Computed values

## Ba3ScRu2O9 (P-3m1)
DFT (r2SCAN) results
net moment: 0.00 μB per atom

## In<sub>5</sub>As<sub>2</sub>Sb<sub>3</sub> (Immm)
GAM results
density of states within about 0.2 eV of the Fermi level: 0.649 states/eV per atom

## zirconium palladium silicide Zr<sub>2</sub>PdSi<sub>2</sub> (Immm), pressurized to 1.5 GPa
optB88-vdW results
density of states within about 0.2 eV of the Fermi level: 0.670 states/eV per atom

## NiZn<sub>2</sub>Cu<sub>5</sub> intermetallic (Pmmm)
DFT (r2SCAN) results
density: 8.931 g/cm³
mean distance to the nearest neighbour: 2.525 Å
lattice constant a: 2.564 Å
lattice constant b: 5.074 Å
lattice constant c: 7.248 Å
mean distance from the Zn site to its 12 nearest neighbours: 2.555 Å

## Ag<sub>2</sub>CdSiS<sub>2</sub>Se<sub>2</sub> (C2)
PET-MAD-S 1.6 (machine-learned potential) results
shear modulus (Hill average): 14.54 GPa
Young's modulus (Hill average): 39.94 GPa
Poisson's ratio (Hill average): 0.373
longitudinal speed of sound in a polycrystal: 3.779 km/s
transverse speed of sound in a polycrystal: 1.700 km/s
elastic Debye temperature: 198.3 K

## Fe<sub>4</sub>CoNi<sub>2</sub> intermetallic (Fmm2), ε<sub>biax</sub> = +1% in the (001) plane
DFT-PBEsol results
longest distance from Co to its first shell of neighbours: 2.444 Å
strain normal to the (001) plane: -0.771 %

## palladium germanide Pd<sub>3</sub>Ge<sub>4</sub> (C2/m)
MACE-MPA-0 (machine-learned potential) results
bulk modulus: 106 GPa

## PtAlIn intermetallic (P4/nmm), +1.5% [100] uniaxial strain
hybrid DFT (HSE06) results
density of states within about 0.2 eV of the Fermi level: 0.340 states/eV per atom
energy relative to the unstrained cell: 0.583 meV/atom
uniaxial stress, positive in tension: 0.889 GPa

## Ti<sub>5</sub>Mo<sub>3</sub> intermetallic (P4/mmm), -1.5% [001] uniaxial strain
DFT-PBEsol results
volume: 15.7 Å³ per atom

## sodium gold sulfide NaAuS (P6<sub>3</sub>/mmc)
DFT (LDA) results
energy of formation: -0.59 eV per atom

## MnFe<sub>2</sub>PdPt<sub>2</sub> intermetallic (P4mm)
DFT-PBEsol results
remark: not the ground state
density of states within about 0.2 eV of the Fermi level: 0.680 states/eV per atom
spin polarisation near the Fermi level: -39.91 %
shear modulus (Hill average): 92.17 GPa
Young's modulus (Hill average): 240.3 GPa
elastic constant C11: 361.2 GPa
elastic constant C12: 77.35 GPa

## Ni<sub>2</sub>Pd intermetallic (P2/m)
DFT (r2SCAN) results
density of states within about 0.2 eV of the Fermi level: 0.993 states/eV per atom
spin polarisation near the Fermi level: -72.76 %
largest spin moment on one atom: 0.920 μB

## Ni<sub>7</sub>AuSn<sub>8</sub> intermetallic (P-3m1)
vdW-DF results
density of states within about 0.4 eV of the Fermi level: 0.547 states/eV per atom

## HfTaCN (P3m1), lattice fixed to that of HfMoCN
vdW-DF-C09 results
density of states within about 0.2 eV of the Fermi level: 0.431 states/eV per atom

## C<sub>3</sub>H<sub>7</sub>PO<sub>2</sub> (P-1), pressurized to 3 GPa
AK13 results
hole mass (harmonic mean over directions): 3.180 m_e

## ScPtAgAl intermetallic (F-43m)
DFT-PBEsol results
density of states within about 0.2 eV of the Fermi level: 0.469 states/eV per atom
mean Fermi velocity: 5.714 10⁵ m/s
shear modulus (Hill average): 32.97 GPa
Young's modulus (Hill average): 91.75 GPa
elastic constant C11: 166.2 GPa
elastic constant C12: 127.7 GPa

## Li<sub>2</sub>HgGeS<sub>2</sub>Se<sub>2</sub> (Fmm2)
hybrid DFT (HSE06) results
mean electron mass: 0.20 electron masses

## SiSe<sub>2</sub> (P2<sub>1</sub>/c)
HSE06+D3 results
calculated band gap: 3.45 eV
experiment: SiSe2 (phase not stated): band gap 2.4 eV

## GaAl<sub>7</sub>P<sub>2</sub>As<sub>6</sub> (Pm), ε<sub>biax</sub> = -1% in the (100) plane
GFN1-xTB (tight binding) results
energy relative to the unstrained cell: 1.439 meV/atom
mean in-plane stress, positive in tension: -1.077 GPa

## yttrium gallium iodide YGaI (P-3m1)
LDA+SOC results
density of states within about 0.2 eV of the Fermi level: 0.246 states/eV per atom

## Ti<sub>6</sub>ZnSn intermetallic (P4/mmm), ε<sub>biax</sub> = +1.5% in the (001) plane
DFT-PBEsol results
density of states within about 0.2 eV of the Fermi level: 1.105 states/eV per atom
energy relative to the unstrained cell: 3.269 meV/atom
mean in-plane stress, positive in tension: 2.253 GPa

## GdOH (R-3m), lattice fixed to that of AcOH
RS-DDH results
net moment: 2.33 μB per atom

## Hf2Ge (I4/mcm), +1% uniaxial strain along [001]
MACE-MPA-0 (machine-learned potential) results
energy relative to the unstrained cell: 1.112 meV/atom
uniaxial stress, positive in tension: 1.833 GPa

## BaGdO<sub>6</sub>I (P312)
DFT-PBEsol results
calculated band gap: 2.05 eV

## CrIr<sub>3</sub> intermetallic (Pm-3m), -0.75% [111] uniaxial strain
OFR2 results
density of states within about 0.2 eV of the Fermi level: 0.700 states/eV per atom
mean Fermi velocity: 5.833 10⁵ m/s
spin polarisation near the Fermi level: 40.39 %
largest spin moment on one atom: 1.905 μB
energy relative to the unstrained cell: 1.654 meV/atom
uniaxial stress, positive in tension: -5.056 GPa

## indium antimonide InSb (P-6m2)
WC results
density of states within about 0.2 eV of the Fermi level: 0.522 states/eV per atom
mean Fermi velocity: 10.81 10⁵ m/s

## Sb<sub>2</sub>AsS<sub>2</sub> (C2/m), ε<sub>biax</sub> = +3% in the (100) plane
HSE06+D3 results
calculated smallest direct gap: 0.849 eV
energy relative to the unstrained cell: 10.07 meV/atom
mean in-plane stress, positive in tension: 2.196 GPa

## vanadium copper nitride V<sub>3</sub>CuN (Pm-3m)
TASK results
density of states within about 0.2 eV of the Fermi level: 0.915 states/eV per atom

## Sr2Ir (I4/mcm)
PET-OMAD-S (machine-learned potential) results
elastic Debye temperature: 200.3 K

## MnPt<sub>7</sub> intermetallic (Cmmm), ε<sub>biax</sub> = +0.75% in the (001) plane
DFT-PBEsol results
density of states within about 0.2 eV of the Fermi level: 1.217 states/eV per atom
spin polarisation near the Fermi level: 21.45 %
largest spin moment on one atom: 3.637 μB
energy relative to the unstrained cell: 1.337 meV/atom
mean in-plane stress, positive in tension: 1.938 GPa

## CoPd<sub>5</sub> intermetallic (Cmmm)
DFT-PBEsol results
volume: 14.0 Å³ per atom

## BaFeNiP<sub>2</sub>O<sub>8</sub> (R3)
DFT-PBEsol results
net moment: 0.46 μB per atom